| Compound | Space group | System | Method | Remark | Result |
|---|---|---|---|---|---|
| elemental silicon | - | substitutional gallium impurity paired with iron at an interstitial site, charge +1, spin 2, about Cs symmetry, nucleus: Ga with 4 Si at 2.34 to 2.49 Å and 1 Fe at 2.43 Å, part of the defect, 2.43 Å from the atom with the most spin | hybrid DFT (HSE06) | - | local spin population from Voronoi analysis 0.076 electrons; l = 0 projected spin population in the atom's PAW sphere -0.003 electrons; N_p↑ − N_p↓ in the atom's PAW sphere 0.058 electrons; d-projected spin magnetization within the atom's PAW sphere 0.008 electrons |
| aluminium oxide | R-3c, no. 167 | corundum lattice, sheared along [1-100] on the (0001) plane, remaining stresses kept at zero | DFT (r2SCAN) | - | ε_⊥ (normal to the slip plane) at shear strain γ = 19.2% 2.5 %; ε_⊥ (normal to the slip plane) at shear strain γ = 21% 3.1 % |
| reaction Ru(EtCp)(dmpd)(g) + 7 N2H4(g) → Ru(s) + 14 HCN(g) + 17 H2(g) | - | dmpd: 2,4-dimethylpentadienyl | ωB97M(2) with measured sublimation enthalpies | the same calculation in ωB97M-V missed its lab check | enthalpy change of the reaction at 298 K 11.87 eV |
| breaking of the Ge-Si bond in a cluster model of SiGe, Ge(SiH3)3-SiH3, on reaction with F⁻ in the aqueous phase | - | 3 additional explicit water molecules, 1 M etchant, direct pathway without adduct formation | ωB97M-V/C-PCM//B3LYP-D4 | this method missed its lab check; the change with temperature is unreliable; ωB97M-V's barriers for Ge and SiGe are far above those from measured etch rates | log10(k_Eyring/s⁻¹) per bond at 80 °C with 1 mol/L etchant -15.4 |
| free-standing (001) slab of tetragonal (P42/nmc) HfO2 with 6 cation layers | - | indices for (a, b, c) = (3.6, 3.6, 5.2) Å, 1 NH3(ads) per 25 Å² on each side | r²SCAN on r²SCAN+rVV10 geometries | not checked against measurements | bulk energy difference ΔE, parent phase minus monoclinic (P21/c) phase 147.5 meV per cation |
| In-Ga-Zn oxide (amorphous, 1:3:2 metal atomic ratio) | - | Ga atom (bonded to 4 O; 3.85 Å from the defect) at an O vacancy (charge 0; the missing O was bonded to 2 Ga and 1 Zn; nearest metals Ga at 1.5 Å, Ga at 1.8 Å, Zn at 2.7 Å, Ga at 3.4 Å and Zn at 3.5 Å) | LAK on r²SCAN geometries | such values missed their lab check; a learned potential made the glass | C_Q (e²qQ/h) of ⁷¹Ga -17.7 MHz |
| InGaZnO4 in the amorphous state | - | O atom (bonded to 2 In and 2 Zn; 3.29 Å from the defect) at an O vacancy (charge +2; the missing O was bonded to 1 Ga and 2 Zn; nearest metals Zn at 2.0 Å, Zn at 2.0 Å, Ga at 2.6 Å, Ga at 2.9 Å and In at 3.7 Å) | DFT (r2SCAN) | such values missed their lab check; a learned potential made the glass; includes a lasting rearrangement of the glass | C_Q(¹⁷O) 3.43 MHz; quadrupole asymmetry parameter η 0.59 |
| AlMe2Cl adsorbed on fluorinated hexagonal La2O3(0001), with 15.0 F per nm² | - | coverage 0.83 per nm², intact | rev-vdW-DF2//r²SCAN+rVV10 | not checked against measurements; one of several forms of this termination; the surface is metastable, as it has a lower form | E(adsorbate/surface) − E(surface) − ½E([AlMe2Cl]2) -0.82 eV |
| hydroxylated α-cristobalite SiO2(101) (single silanols, 4.9 OH/nm²) | - | Mg atom (bonded to 7 C, and to O of the surface) of intact adsorbed MgCp2, coverage = 0.61/nm2 | r²SCAN+rVV10 | partly dissociated, with a bond stretched by over 18% | minimum Mg–C bond length 2.31 Å; largest bonded Mg–C distance 2.38 Å; distance from adsorbate Mg to the bonded surface O atom 2.04 Å; vertical offset Δz from the highest non-H atom of the pre-adsorption surface 1.9 Å |
| free-standing brookite TiO2 nanosheet with (100) faces and 6 cation layers | - | indices for (a, b, c) = (9.2, 5.4, 5.1) Å, 1 H2O(ads) per 28 Å² on each side | LDA on r²SCAN+rVV10 geometries | the same calculation in r2SCAN+rVV10 missed its lab check | surface energy σ (mean of both faces, relative to the crystal and free H2O at 0 K) 0.2 J m-2; adsorption energy per H2O relative to the bare film (negative if favorable) -1.695 eV |
| cobalt metal | Fm-3m, no. 225 | carbon at an interstitial site, FM state, most stable position, C 6-fold coordinated to Co | RPBE | rough, from a coarse k-mesh | V_rel 4.9 Å³ |
| F-terminated TiN(111) (a full F monolayer on the sites of the next N layer) | - | reaction F* + HfCl4 → Cl* + HfFCl3, supercell area of 0.93 nm² | r²SCAN+rVV10 | - | zero-point correction to the TS energy referenced to the separated reactants 0.02 eV |